First-principles data

Q: What does r²SCAN give for Ga₂SrGeN₄ (P6₁22)?
A: The volume is 13.0 Å^3/atom.

Task: estimate the r²SCAN+rVV10 result for NiAgPS₄ (I4/mcm).
Answer: volume 19.6 Å^3/atom

Task: estimate the PBEsol result for Nb5Fe2Al13 (I4/m).
Answer: volume 15.3 Å^3/atom

Task: estimate the r²SCAN result for MnPdZn intermetallic (P4/mmm).
Answer: volume 14.4 Å^3/atom

Task: estimate the r²SCAN result for CoAl2 (C2/m).
Answer: volume 13.2 Å^3/atom

Task: estimate the r²SCAN+rVV10 result for Sc₄Ge₄NO₂F₂₇ (P1).
Answer: volume 11.6 Å^3/atom

Q: What does r²SCAN give for calcium nickel cobalt nitride (Ca₂NiCoN₂) (Pmmm)?
A: The volume is 14.8 Å^3/atom.

Task: estimate the r²SCAN result for ScHfMnBe intermetallic (F4̄3m).
Answer: volume 17.1 Å^3/atom

Task: estimate the r²SCAN+U+rVV10 result for SnMn₂SiO₆ (I4₁/acd).
Answer: volume 11.4 Å^3/atom

Q: What does r²SCAN+U give for strontium vanadium oxide (Sr₃VO₅) (P1)?
A: The volume is 14.2 Å^3/atom.

Q: What does r²SCAN give for TaSiN₃ (Cc)?
A: The volume is 11.8 Å^3/atom.

Task: estimate the r²SCAN+U result for Ti2NbO5 (P4/mmm).
Answer: volume 13.0 Å^3/atom